DFT results

Task: estimate the r2SCAN+rVV10 result for the ligand transfer F* + HCl → Cl* + HF, which hands Cl to a top Hf atom (originally bonded to 6 F) on amorphous HfOF₂ (periodic surface cell, 1.39 nm² in area) (remark: one site of one small amorphous model).
Answer: bond length of the newly formed Cl–Hf bond in the product state 2.30 Å

Q: What does r2SCAN+rVV10 give for the ligand transfer F* + AlCl2(CH3) → Cl* + AlFCl(CH3), which hands Cl to a top Hf atom (originally bonded to 6 F) on amorphous HfF₄ (periodic surface cell, 1.39 nm² in area) (remark: one site of one small amorphous model)?
A: The bond length of the newly formed Cl–Hf bond in the product state is 2.32 Å.